Computed values

LDA predicts that the intermetallic RhPd<sub>2</sub>(0001) surface [P-3m1] (13.5 Å film) has a work function φ of 5.45 eV. PBE+D3(BJ) predicts that a phosphorus atom occupying a selenium lattice site (3-fold site) in Sc<sub>2</sub>Se<sub>2</sub>Te [R3m] (under -1% of biaxial strain in the (0001) plane, 25% P) has a lattice parameter along the a axis of 3.841 Å, a cell parameter along the c axis of 27.71 Å, a ⟨d<sub>NN</sub>⟩ (dopant site, 3-fold coordination) of 2.574 Å and an atomic volume change ΔΩ/Ω<sub>0</sub> of -2.875 %.